When the reaction ZnEt2 → ZnEt* + Et* (ZnEt2 = diethylzinc) on amorphous HfO2 with 6.7 OH/nm² (1.19 nm² supercell, gas pressure 10 Pa) is calculated with transition-state theory on optB88-vdW//r²SCAN+rVV10 (remark: r2SCAN+rVV10 missed its lab check on sticking probabilities; one patch of a glass that a learned potential made; the product can fall back, so it assumes a further step that takes 1 s; with estimated vibrations), the log10(r_net / s⁻¹) per site at 150 °C, competing reactions neglected is -7.7, the log10(r_net / s⁻¹) per site at 250 °C, competing reactions neglected is -9.0, the log10(r_net / s⁻¹) per site at 350 °C, competing reactions neglected is -9.8 and the log10(r_net / s⁻¹) per site at 450 °C, competing reactions neglected is -10.5.
We ran transition-state theory on ωB97M-V//r²SCAN+rVV10 on MoO2Cl2 adsorbed on a full inhibitor layer of phenol (bound by phenol + OH* → C6H5O* + H2O; 4.1 per nm²), less one molecule per cell, on amorphous SiO2 with 4.1 OH/nm² (1.45 nm² supercell, gas pressure 10 Pa) (remark: not checked against measurements; one patch of a glass that a learned potential made; the slab has a lower form; with estimated vibrations) and found that its log10(θ) at adsorption-desorption equilibrium for the intact molecule, 400 °C, reactions ignored is -8.9.
We ran r²SCAN+rVV10 on the reaction [C6H6N]* + Ru(EtCp)(NC4H4) → EtCp* + [C6H6N]Ru(NC4H4) (Ru(EtCp)(NC4H4) = (ethylcyclopentadienyl)(pyrrolyl)ruthenium) at a full inhibitor layer of aniline (bound by aniline → C6H6N* + ½ H2; 4.5 per nm²) on clean TiN(100) (in-plane cell area 1.78 nm²) (remark: not checked against measurements; from a constrained structure, not a true saddle) and found that its transition-state level, with the zero of energy at the separated reactants is 5.91 eV.
When the reaction C5H7N2* + H2O → IMe + OH* at a full inhibitor layer of 1,3-dimethylimidazol-2-ylidene (bound by IMe → C5H7N2* + ½ H2; 3.4 per nm²) on clean Cu(111) surface (in-plane cell area 1.48 nm²) is calculated with RPBE//r²SCAN+rVV10 (remark: r2SCAN+rVV10 missed its lab check on layers' densities and losses), the energy barrier with respect to the adsorbed state is 1.38 eV, the transition-state level, with the zero of energy at the separated reactants is 1.35 eV, the reaction energy to the adsorbed products, relative to the separated reactants is 0.33 eV, the E(separated products) − E(separated reactants) is -0.81 eV and the energy of desorption of the volatile product is -1.14 eV.
We ran r²SCAN+rVV10 on the reaction Ru(EtCp)2 → C14H17Ru* + H* (by C-H scission; Ru(EtCp)2 = bis(ethylcyclopentadienyl)ruthenium) at a full inhibitor layer of (tert-butyl)(dimethylamino)dimethylsilane (bound by SiMe2(tBu)(NMe2) → SiC8H20N* + ½ H2; 1.9 per nm²) on clean Ru(0001) surface (in-plane cell area 1.57 nm²) (remark: an unconfirmed saddle; the inhibitors move aside, over an unknown barrier) and found that its Bader charge of the reacting C atom at the transition state is -0.09 e and its Bader charge of the reacting H atom at the transition state is -0.06 e.
When bis(ethylcyclopentadienyl)ruthenium adsorbed on a full inhibitor layer of phenol (bound by phenol → C6H5O* + H*; 1.7 per nm²), less one molecule per cell, on amorphous Si3N4 with surface densities of 4.3 NH2 and 4.3 NH per nm² (in-plane cell area 1.16 nm²) is calculated with ωB97M-V//r²SCAN+rVV10 (remark: not checked against measurements; one patch of a glass that a learned potential made; the slab has a lower form), the ΔE_ads for the molecularly adsorbed state (negative = stable) is -1.36 eV.
We ran r²SCAN+rVV10 on MoCl5 adsorbed on a full inhibitor layer of acetic acid (bound by AcOH + OH* → C2H3O2* + H2O; 4.1 per nm²), less one molecule per cell, on a-MoO3 surface (4.1 OH nm⁻²) representing the native oxide of molybdenum (in-plane cell area 1.46 nm²) (remark: not checked against measurements; a structure isn't fully relaxed; one patch of a glass that a learned potential made; the reference layer relaxed to a lower form) and found that its ΔE_ads for the molecularly adsorbed state (negative = stable) is -0.98 eV.
When the reaction Hf(NMe2)4 → C8H23HfN4* + H* (by C-H scission; Hf(NMe2)4 = tetrakis(dimethylamido)hafnium) at a full inhibitor layer of butanethiol (bound by BuSH → C4H9S* + H*; 4.4 per nm²) on clean NiSi(010) (Pnma setting, b the shortest axis) (1.13 nm² supercell, gas pressure 10 Pa) is calculated with transition-state theory on optB88-vdW//r²SCAN+rVV10 (remark: not checked against measurements; a product has no bond to the surface, and might desorb; the slab has a lower form; with estimated vibrations), the lg(k_rev/s⁻¹), T = 250 °C is 4.5.